Relaxed structures from a DFT study of Ag on In's site in In2O3 (Ia-3)

They can include metastable forms and reference structures, such as a clean host or a free molecule. Learned potentials proposed many of the starting structures, and made any amorphous part.

A periodic cell (AgIn63O96, charge -1, net moment 1 μB), relaxed in DD-r2SCAN (23.2% exact exchange):
160
Lattice="-10.079 0 10.079 -10.079 0 -10.079 0 -10.079 -10.079" pbc="T T T"
O -8.891 -8.975 -16.668
O -11.634 -8.888 -16.219
In -10.08 -7.559 -15.451
In -7.553 -9.742 -15.109
O -13.561 -8.883 -14.009
O -8.971 -8.522 -13.924
O -11.189 -6.596 -13.924
O -6.22 -8.983 -13.549
In -14.776 -10.077 -12.596
In -7.553 -7.569 -12.59
In -12.607 -7.55 -12.59
In -10.427 -5.036 -12.59
O -11.267 -8.971 -11.637
O -8.892 -6.148 -11.637
O -14.006 -8.531 -11.264
O -3.937 -8.476 -11.261
O -6.153 -6.587 -11.264
O -11.179 -3.491 -11.266
O -8.518 -8.889 -11.176
O -11.641 -6.229 -11.176
In -10.08 -7.559 -10.421
In -12.595 -9.739 -10.079
In -2.507 -9.722 -10.086
In -7.564 -5.379 -10.079
In -12.623 -4.686 -10.081
In -15.12 -7.565 -9.733
In -5.039 -7.554 -9.733
In -10.092 -2.518 -9.737
O -16.68 -8.897 -8.962
O -6.597 -8.875 -8.973
O -13.563 -6.243 -8.973
O -3.48 -6.221 -8.962
O -8.525 -3.848 -8.98
O -11.635 -1.184 -8.954
O -11.184 -8.523 -8.889
O -1.102 -8.517 -8.887
O -8.975 -6.596 -8.889
O -13.984 -3.518 -8.827
O -13.93 -8.979 -8.521
O -3.845 -8.967 -8.513
O -16.315 -6.151 -8.513
O -6.23 -6.14 -8.521
O -11.265 -3.934 -8.518
O -8.891 -1.104 -8.522
In -17.64 -7.561 -7.554
In -12.6 -7.56 -7.559
In -7.559 -7.558 -7.559
In -2.519 -7.557 -7.554
In -14.785 -5.047 -7.55
In -9.74 -5.038 -7.561
In -4.696 -5.038 -7.56
In -7.563 -2.521 -7.565
In -10.421 -0.001 -7.555
In -5.374 -10.072 -7.55
In -12.598 -2.519 -7.546
O -8.89 -8.972 -6.597
O -11.27 -6.146 -6.597
O -1.19 -6.144 -6.589
O -16.312 -3.939 -6.581
O -6.231 -3.933 -6.617
O -13.926 -1.1 -6.581
O -16.225 -8.522 -6.221
O -6.145 -8.517 -6.225
O -14.014 -6.602 -6.224
O -3.934 -6.596 -6.221
O -3.478 -3.854 -6.156
O -8.975 -3.478 -6.239
O -11.183 -1.555 -6.217
O -6.602 -1.185 -6.156
O -11.636 -8.892 -6.148
O -18.604 -6.231 -6.139
O -8.523 -6.226 -6.148
O -13.565 -3.848 -6.117
In -10.08 -7.559 -5.38
In -15.119 -2.52 -5.371
In -5.04 -2.52 -5.396
In -7.558 -9.737 -5.035
In -12.601 -5.382 -5.035
In -2.527 -5.377 -5.03
In -17.64 -4.701 -5.03
In -7.558 -4.694 -5.038
In -12.598 -0.338 -5.03
In -15.114 -7.57 -4.687
In -5.045 -7.548 -4.687
In -10.076 -2.522 -4.694
O -13.558 -8.887 -3.934
O -8.97 -8.524 -3.855
O -11.189 -6.595 -3.855
O -16.678 -6.236 -3.93
O -6.602 -6.231 -3.935
O -1.56 -3.85 -3.93
O -11.645 -3.848 -3.927
O -6.148 -3.476 -3.889
O -3.932 -1.564 -3.889
O -8.521 -1.189 -3.93
O -16.225 -3.486 -3.841
O -14.014 -1.554 -3.84
O -6.226 -8.977 -3.482
O -13.934 -6.141 -3.482
O -3.86 -6.135 -3.47
O -18.97 -3.937 -3.477
O -8.91 -3.934 -3.51
O -11.269 -1.102 -3.477
In -12.603 -7.556 -2.518
In -7.557 -7.562 -2.518
In -15.462 -5.042 -2.517
In -10.416 -5.039 -2.522
In -5.4 -5.012 -2.495
In -17.642 -2.52 -2.516
In -12.596 -2.519 -2.516
In -7.542 -2.522 -2.513
In -2.538 -2.517 -2.513
In -9.732 -0.004 -2.511
In -4.68 -0.027 -2.495
O -11.243 -8.936 -1.568
O -8.916 -6.183 -1.568
O -13.932 -3.933 -1.557
O -16.306 -1.107 -1.557
O -3.854 -3.928 -1.542
O -6.227 -1.111 -1.542
O -6.143 -6.643 -1.182
O -6.77 -3.978 -1.247
O -11.182 -3.478 -1.187
O -19.056 -1.561 -1.187
O -8.98 -1.548 -1.186
O -3.311 -1.062 -1.246
O -8.514 -8.903 -1.107
O -11.645 -6.215 -1.107
O -16.677 -3.848 -1.103
O -13.561 -1.192 -1.103
In -10.08 -7.559 -0.347
In -15.119 -2.52 -0.343
Ag -5.04 -2.52 -0.21
In -7.574 -5.396 -0.007
In -12.598 -4.695 0
In -7.536 -0.353 -0.002
In -17.641 -0.345 0
In -10.067 -2.521 0.342
O -8.525 -3.855 1.126
O -11.635 -1.191 1.099
O -8.978 -6.601 1.192
O -14.012 -3.479 1.184
O -16.226 -1.56 1.184
O -6.175 -1.522 1.252
O -11.268 -3.935 1.557
O -8.894 -1.106 1.561
In -9.738 -5.039 2.524
In -12.596 -2.519 2.514
In -7.562 -2.52 2.533
In -15.463 -0.001 2.519
In -10.42 -0.002 2.519
O -13.928 -1.106 3.463
O -11.184 -1.561 3.84
O -8.976 -3.484 3.862
O -6.594 -1.191 3.961
In -12.601 -0.345 5.041
In -10.083 -2.518 5.385
O -8.514 -1.191 6.152
O -11.249 -1.105 6.569
In -9.743 -0.001 7.557

A periodic cell (AgIn63O96, charge +1, net moment 1 μB), relaxed in r2SCAN:
160
Lattice="-10.1569 0 10.1569 -10.1569 0 -10.1569 0 -10.1569 -10.1569" pbc="T T T"
In -10.505 -10.148 -17.792
O -8.993 -9.032 -16.804
O -11.79 -8.894 -16.432
In -10.139 -7.596 -15.578
In -7.622 -9.815 -15.236
O -13.652 -8.962 -14.121
O -9.045 -8.586 -14.045
O -11.264 -6.651 -14.03
O -6.28 -9.041 -13.67
In -9.816 -10.155 -12.695
In -12.69 -7.617 -12.691
In -7.618 -7.618 -12.696
In -10.491 -5.072 -12.683
O -11.354 -9.041 -11.723
O -8.956 -6.195 -11.721
O -14.117 -8.586 -11.359
O -3.973 -8.585 -11.361
O -8.585 -8.96 -11.275
O -6.191 -6.65 -11.347
O -11.727 -6.273 -11.273
O -11.274 -3.503 -11.348
In -10.153 -7.619 -10.497
In -12.694 -9.815 -10.152
In -2.573 -9.819 -10.17
In -7.614 -5.421 -10.155
In -12.696 -4.731 -10.156
In -15.232 -7.617 -9.814
In -5.098 -7.64 -9.813
In -10.15 -2.536 -9.814
O -16.802 -8.964 -9.04
O -6.663 -8.965 -9.031
O -11.269 -8.589 -8.957
O -9.031 -6.644 -8.957
O -13.665 -6.273 -9.041
O -3.446 -6.342 -8.959
O -8.584 -3.88 -9.038
O -14.117 -3.5 -8.965
O -11.718 -1.164 -9.047
O -1.22 -8.517 -8.921
O -3.921 -9.069 -8.621
O -14.038 -9.042 -8.586
O -16.435 -6.194 -8.593
O -6.243 -6.204 -8.587
O -11.353 -3.94 -8.58
O -8.958 -1.104 -8.589
In -17.769 -7.621 -7.623
In -12.697 -7.618 -7.617
In -7.625 -7.615 -7.611
Ag -2.54 -7.618 -7.617
In -14.89 -5.076 -7.622
In -9.817 -5.074 -7.616
In -4.731 -5.088 -7.599
In -12.701 -2.526 -7.624
In -7.618 -2.54 -7.617
O -14.043 -1.111 -6.651
O -8.958 -9.042 -6.641
O -11.355 -6.194 -6.648
O -1.158 -6.167 -6.613
O -16.429 -3.961 -6.65
O -6.278 -3.975 -6.646
O -16.363 -8.592 -6.277
O -6.188 -8.574 -6.273
O -3.86 -6.719 -6.313
O -14.124 -6.647 -6.277
O -9.052 -3.496 -6.278
O -11.279 -1.509 -6.272
O -11.729 -8.963 -6.193
O -18.731 -6.271 -6.203
O -8.591 -6.272 -6.194
O -13.658 -3.873 -6.201
O -3.518 -3.915 -6.188
O -6.653 -1.199 -6.196
In -10.161 -7.619 -5.42
In -15.236 -2.545 -5.421
In -5.086 -2.543 -5.42
In -7.624 -9.812 -5.07
In -12.7 -5.421 -5.082
In -2.507 -5.417 -5.064
In -17.769 -4.73 -5.075
In -7.627 -4.734 -5.075
In -12.722 -0.34 -5.083
In -15.24 -7.617 -4.737
In -5.072 -7.644 -4.731
In -10.161 -2.526 -4.736
O -13.667 -8.963 -3.961
O -16.808 -6.276 -3.959
O -6.642 -6.285 -3.976
O -11.729 -3.873 -3.97
O -1.559 -3.874 -3.955
O -8.593 -1.194 -3.962
O -9.045 -8.585 -3.871
O -11.277 -6.65 -3.875
O -16.346 -3.509 -3.878
O -6.201 -3.511 -3.883
O -14.124 -1.569 -3.88
O -3.962 -1.576 -3.886
O -3.886 -6.201 -3.556
O -6.27 -9.046 -3.505
O -14.04 -6.195 -3.511
O -19.112 -3.961 -3.505
O -8.964 -3.959 -3.513
O -11.365 -1.103 -3.517
In -5.423 -5.081 -2.551
In -4.745 -0.007 -2.551
In -9.813 -10.155 -2.526
In -12.704 -7.619 -2.543
In -7.618 -7.618 -2.539
In -15.577 -5.081 -2.539
In -10.504 -5.072 -2.549
In -17.77 -2.54 -2.537
In -12.697 -2.54 -2.539
In -7.623 -2.539 -2.54
In -2.54 -2.54 -2.539
In -14.89 -0.007 -2.528
O -8.966 -6.19 -1.572
O -14.029 -3.976 -1.56
O -3.881 -3.975 -1.58
O -16.43 -1.12 -1.565
O -6.281 -1.118 -1.572
O -11.351 -9.035 -1.522
O -6.191 -6.651 -1.206
O -11.27 -3.51 -1.198
O -19.193 -1.568 -1.194
O -9.047 -1.57 -1.199
O -8.595 -8.951 -1.101
O -11.741 -6.274 -1.113
O -16.801 -3.885 -1.115
O -6.65 -3.885 -1.124
O -13.664 -1.206 -1.108
O -3.52 -1.205 -1.123
In -5.087 -2.547 -0.35
In -10.164 -7.592 -0.346
In -15.232 -2.553 -0.341
In -7.613 -5.424 -0.007
In -12.672 -4.739 0.006
In -17.766 -0.345 -0.002
In -7.625 -0.349 -0.003
In -10.157 -2.534 0.344
O -8.584 -3.885 1.111
O -11.736 -1.207 1.123
O -9.049 -6.662 1.196
O -14.115 -3.57 1.195
O -16.341 -1.583 1.2
O -6.201 -1.574 1.195
O -11.35 -3.968 1.574
O -8.964 -1.118 1.573
In -9.791 -5.067 2.529
In -12.692 -2.553 2.547
In -7.618 -2.54 2.54
In -15.576 -0.006 2.539
In -10.503 -0.003 2.545
In -5.446 -0.012 2.55
O -14.04 -1.139 3.503
O -9.036 -3.505 3.884
O -11.277 -1.579 3.888
O -6.652 -1.194 3.969
In -12.697 -0.348 5.078
In -10.149 -2.532 5.43
O -8.586 -1.194 6.203
O -11.356 -1.104 6.66

A periodic cell (AgIn63O96, charge -1, net moment 1 μB), relaxed in r2SCAN:
160
Lattice="-10.1569 0 10.1569 -10.1569 0 -10.1569 0 -10.1569 -10.1569" pbc="T T T"
O -8.961 -9.042 -16.799
O -11.725 -8.958 -16.346
In -10.158 -7.618 -15.572
In -7.612 -9.816 -15.226
O -13.665 -8.953 -14.116
O -9.039 -8.586 -14.033
O -11.277 -6.649 -14.033
O -6.267 -9.051 -13.653
In -14.89 -10.155 -12.693
In -12.704 -7.609 -12.688
In -7.612 -7.627 -12.688
In -10.508 -5.075 -12.687
O -11.353 -9.039 -11.729
O -8.962 -6.197 -11.729
O -11.266 -3.517 -11.351
O -8.584 -8.959 -11.264
O -14.113 -8.596 -11.35
O -3.966 -8.541 -11.346
O -6.202 -6.64 -11.35
O -11.731 -6.276 -11.265
In -10.158 -7.618 -10.502
In -12.693 -9.813 -10.157
In -2.527 -9.799 -10.165
In -7.622 -5.422 -10.157
In -12.718 -4.724 -10.158
In -15.238 -7.624 -9.807
In -5.078 -7.612 -9.807
In -10.169 -2.538 -9.812
O -16.811 -8.967 -9.03
O -6.649 -8.944 -9.041
O -11.272 -8.588 -8.959
O -1.113 -8.582 -8.958
O -9.043 -6.648 -8.959
O -13.667 -6.292 -9.041
O -3.505 -6.268 -9.03
O -8.589 -3.88 -9.048
O -11.726 -1.193 -9.023
O -14.086 -3.548 -8.895
O -14.039 -9.047 -8.586
O -3.876 -9.035 -8.578
O -16.44 -6.201 -8.579
O -6.276 -6.188 -8.586
O -11.349 -3.963 -8.583
O -8.961 -1.114 -8.587
In -5.417 -10.149 -7.608
In -17.777 -7.619 -7.613
In -12.698 -7.619 -7.618
In -7.617 -7.616 -7.618
In -2.539 -7.616 -7.613
In -14.898 -5.087 -7.608
In -9.813 -5.077 -7.618
In -4.731 -5.077 -7.618
In -12.694 -2.539 -7.604
In -7.621 -2.54 -7.624
In -10.502 0 -7.614
O -6.277 -3.962 -6.668
O -8.96 -9.04 -6.649
O -11.355 -6.196 -6.649
O -1.197 -6.193 -6.642
O -16.437 -3.968 -6.633
O -14.035 -1.111 -6.633
O -16.352 -8.587 -6.268
O -6.194 -8.581 -6.271
O -14.121 -6.655 -6.271
O -3.963 -6.648 -6.268
O -9.042 -3.504 -6.286
O -11.271 -1.568 -6.264
O -11.728 -8.963 -6.197
O -18.746 -6.277 -6.189
O -8.587 -6.273 -6.197
O -13.669 -3.88 -6.166
O -3.503 -3.885 -6.204
O -6.655 -1.193 -6.205
In -10.158 -7.618 -5.422
In -15.236 -2.539 -5.414
In -5.079 -2.539 -5.438
In -7.617 -9.811 -5.074
In -12.699 -5.425 -5.073
In -2.546 -5.419 -5.069
In -17.777 -4.737 -5.07
In -7.616 -4.729 -5.077
In -12.696 -0.341 -5.07
In -15.231 -7.629 -4.723
In -5.084 -7.606 -4.723
In -10.155 -2.542 -4.73
O -13.662 -8.957 -3.963
O -16.808 -6.282 -3.959
O -6.654 -6.278 -3.963
O -11.737 -3.879 -3.956
O -1.573 -3.881 -3.959
O -8.586 -1.197 -3.959
O -9.038 -8.588 -3.886
O -11.277 -6.647 -3.886
O -16.352 -3.511 -3.872
O -6.197 -3.501 -3.918
O -14.121 -1.567 -3.872
O -3.961 -1.577 -3.918
O -6.272 -9.045 -3.508
O -14.043 -6.191 -3.507
O -3.891 -6.184 -3.496
O -19.118 -3.966 -3.503
O -8.98 -3.963 -3.534
O -11.355 -1.113 -3.503
In -12.7 -7.615 -2.537
In -7.615 -7.621 -2.537
In -15.582 -5.081 -2.536
In -10.498 -5.078 -2.541
In -5.443 -5.052 -2.514
In -17.778 -2.539 -2.536
In -12.694 -2.539 -2.536
In -7.602 -2.542 -2.532
In -2.556 -2.536 -2.531
In -9.808 -0.003 -2.531
In -4.716 -0.026 -2.514
O -11.329 -9.004 -1.581
O -8.986 -6.231 -1.581
O -14.041 -3.962 -1.57
O -3.88 -3.962 -1.557
O -16.431 -1.117 -1.571
O -6.279 -1.115 -1.559
O -6.818 -4.006 -1.255
O -3.34 -1.073 -1.255
O -6.192 -6.694 -1.189
O -11.27 -3.504 -1.195
O -19.202 -1.574 -1.195
O -9.049 -1.562 -1.194
O -8.579 -8.973 -1.117
O -11.736 -6.262 -1.117
O -16.807 -3.879 -1.113
O -13.664 -1.199 -1.113
In -10.158 -7.618 -0.351
In -15.236 -2.539 -0.347
Ag -5.079 -2.541 -0.216
In -7.631 -5.436 -0.008
In -12.695 -4.731 0
In -7.597 -0.355 -0.001
In -17.777 -0.348 0
In -10.146 -2.541 0.345
O -8.59 -3.886 1.135
O -11.727 -1.199 1.109
O -9.046 -6.653 1.2
O -14.119 -3.505 1.192
O -16.353 -1.573 1.192
O -6.229 -1.531 1.261
O -11.354 -3.964 1.57
O -8.966 -1.115 1.574
In -9.813 -5.078 2.543
In -12.694 -2.538 2.533
In -15.584 -0.001 2.539
In -10.502 -0.002 2.539
In -7.621 -2.54 2.553
O -14.038 -1.116 3.489
O -9.044 -3.51 3.893
O -11.273 -1.575 3.871
O -6.646 -1.199 3.991
In -12.699 -0.349 5.08
In -10.161 -2.537 5.427
O -8.579 -1.199 6.201
O -11.336 -1.116 6.622
In -9.818 -0.001 7.616
